First-principles data

amorphous InGaZnO4 of low density (4.75 g/cm³), Ga atom (bonded to 4 O; 3.42 Å from the defect) at an O vacancy (charge 0; the missing O was bonded to 2 In and 1 Ga; nearest metals Ga at 1.9 Å, In at 1.9 Å, In at 2.4 Å, Zn at 3.3 Å and Zn at 3.4 Å) / LAK on r2SCAN geometries (remark: such values missed their lab check; a learned potential made the glass; the structure isn't a minimum in HSE06; the sign means little, as η is near 1) / ⁷¹Ga QCC (C_Q): 11.8 MHz
Ga2O3 in the amorphous phase, Ga atom (bonded to 5 O; to 4 O without the defect; 3.34 Å from the defect) at an O vacancy holding one H (charge -1; as H on metal; the missing O was bonded to 3 Ga; nearest metals Ga at 1.6 Å, Ga at 1.6 Å, Ga at 2.1 Å, Ga at 3.3 Å and Ga at 3.4 Å) / HSE06 on r2SCAN geometries (remark: such values missed their lab check; a learned potential made the glass; metals trap two of the electrons, and in HSE06 such forms are almost never as stable as charge +1) / ⁷¹Ga QCC (C_Q): 11.4 MHz